Simulation summary

[r²SCAN] Pd8AgZn2 (C2/m): L* (CIELAB colour) = 83, CIELAB a* (+ red, − green) = 1, b* coordinate in CIELAB colour space = 5, CIELAB chroma = 5
[r²SCAN] Fe2Co2Pt3 (Cmmm): L* (CIELAB colour) = 83, CIELAB a* (+ red, − green) = 0.00, b* coordinate in CIELAB colour space = 1, CIELAB chroma = 1
[r²SCAN] TiPd5Au4 (C2/m): L* (CIELAB colour) = 84, CIELAB a* (+ red, − green) = 2, b* coordinate in CIELAB colour space = 5, CIELAB chroma = 5
[r²SCAN] LaPd2Si (Pnma): L* (CIELAB colour) = 76, CIELAB a* (+ red, − green) = 0.00, b* coordinate in CIELAB colour space = 5, CIELAB chroma = 5
[r²SCAN] Pt6CuAl5 (Immm): L* (CIELAB colour) = 73, CIELAB a* (+ red, − green) = 4, b* coordinate in CIELAB colour space = -4, CIELAB chroma = 6
[r²SCAN] La2MgPd4Sb3 (P-4m2): L* (CIELAB colour) = 73, CIELAB a* (+ red, − green) = -1, b* coordinate in CIELAB colour space = 3, CIELAB chroma = 3
[r²SCAN] Ca5ZnPb3 (P63/mcm): L* (CIELAB colour) = 78, CIELAB a* (+ red, − green) = -1, b* coordinate in CIELAB colour space = -1, CIELAB chroma = 1
[r²SCAN] Fe3Ge (Pm-3n): L* (CIELAB colour) = 83, CIELAB a* (+ red, − green) = -1, b* coordinate in CIELAB colour space = 0.00, CIELAB chroma = 1
[r²SCAN] Sr2Au17 (R-3m): L* (CIELAB colour) = 82, CIELAB a* (+ red, − green) = 8, b* coordinate in CIELAB colour space = 15, CIELAB chroma = 17
[r²SCAN] MnRh4AuGa2 (P4/mmm): L* (CIELAB colour) = 78, CIELAB a* (+ red, − green) = -1, b* coordinate in CIELAB colour space = 1, CIELAB chroma = 1
[r²SCAN] MgTi2Ta (P4/mmm): L* (CIELAB colour) = 79, CIELAB a* (+ red, − green) = 2, b* coordinate in CIELAB colour space = 6, CIELAB chroma = 6
[r²SCAN] CaPd2Al4 (P42/mnm): L* (CIELAB colour) = 84, CIELAB a* (+ red, − green) = 0.00, b* coordinate in CIELAB colour space = 5, CIELAB chroma = 5
[r²SCAN] Ni3Zn2Al (P-3m1): L* (CIELAB colour) = 78, CIELAB a* (+ red, − green) = -2, b* coordinate in CIELAB colour space = 12, CIELAB chroma = 13
[r²SCAN] Ta5Ni (C2/m): L* (CIELAB colour) = 83, CIELAB a* (+ red, − green) = 1, b* coordinate in CIELAB colour space = 4, CIELAB chroma = 4
[r²SCAN] Sc2Cu2Zn (Immm): L* (CIELAB colour) = 80, CIELAB a* (+ red, − green) = 2, b* coordinate in CIELAB colour space = 12, CIELAB chroma = 12
[r²SCAN] Ag3Zn2Al6 (R-3m): L* (CIELAB colour) = 92, CIELAB a* (+ red, − green) = 1, b* coordinate in CIELAB colour space = 0.00, CIELAB chroma = 1
[r²SCAN] SrAgZn (P-6m2): L* (CIELAB colour) = 85, CIELAB a* (+ red, − green) = 0.00, b* coordinate in CIELAB colour space = -5, CIELAB chroma = 5
[r²SCAN] Sr2Pd12Cu5 (R-3m): L* (CIELAB colour) = 77, CIELAB a* (+ red, − green) = 3, b* coordinate in CIELAB colour space = 2, CIELAB chroma = 3
[r2SCAN+rVV10] Sr3InO (P63/mmc): L* (CIELAB colour) = 76, CIELAB a* (+ red, − green) = -6, b* coordinate in CIELAB colour space = 18, CIELAB chroma = 19
[r²SCAN] Y4Mg7Si6 (C2/m): L* (CIELAB colour) = 75, CIELAB a* (+ red, − green) = 0.00, b* coordinate in CIELAB colour space = 0.00, CIELAB chroma = 0.00
[r²SCAN] MgZrRh (Pnma): L* (CIELAB colour) = 76, CIELAB a* (+ red, − green) = -1, b* coordinate in CIELAB colour space = 2, CIELAB chroma = 3
[r²SCAN] Y3RuAl3Ge2 (P-62m): L* (CIELAB colour) = 74, CIELAB a* (+ red, − green) = 3, b* coordinate in CIELAB colour space = -4, CIELAB chroma = 5
[r²SCAN] ScCuZn (P-6m2): L* (CIELAB colour) = 79, CIELAB a* (+ red, − green) = 9, b* coordinate in CIELAB colour space = 7, CIELAB chroma = 12
[r²SCAN] La3AgIn12 (P4/mmm): L* (CIELAB colour) = 89, CIELAB a* (+ red, − green) = 1, b* coordinate in CIELAB colour space = 2, CIELAB chroma = 2
[r²SCAN] SrZr2N3 (Immm): L* (CIELAB colour) = 52, CIELAB a* (+ red, − green) = 1, b* coordinate in CIELAB colour space = -3, CIELAB chroma = 4
[r²SCAN] NiPdGaAl (F-43m): L* (CIELAB colour) = 64, CIELAB a* (+ red, − green) = 9, b* coordinate in CIELAB colour space = -14, CIELAB chroma = 16
[r²SCAN] Ti2NbIn (P4/mmm): L* (CIELAB colour) = 78, CIELAB a* (+ red, − green) = 0.00, b* coordinate in CIELAB colour space = 4, CIELAB chroma = 4
[r2SCAN+rVV10] BaBi2Sb (C2/m): L* (CIELAB colour) = 78, CIELAB a* (+ red, − green) = 2, b* coordinate in CIELAB colour space = -2, CIELAB chroma = 3
[r²SCAN] Sr2In2Ga (C2/m): L* (CIELAB colour) = 80, CIELAB a* (+ red, − green) = -1, b* coordinate in CIELAB colour space = 0.00, CIELAB chroma = 1
[r2SCAN+rVV10] Ag3HfTe4 (P-43m): L* (CIELAB colour) = 54, CIELAB a* (+ red, − green) = 0.00, b* coordinate in CIELAB colour space = -16, CIELAB chroma = 16
[r²SCAN] Y4ScS4 (I4/m): L* (CIELAB colour) = 80, CIELAB a* (+ red, − green) = 3, b* coordinate in CIELAB colour space = 15, CIELAB chroma = 15
[r2SCAN+rVV10] La4SiPSe2 (P2/m): L* (CIELAB colour) = 58, CIELAB a* (+ red, − green) = 1, b* coordinate in CIELAB colour space = -6, CIELAB chroma = 6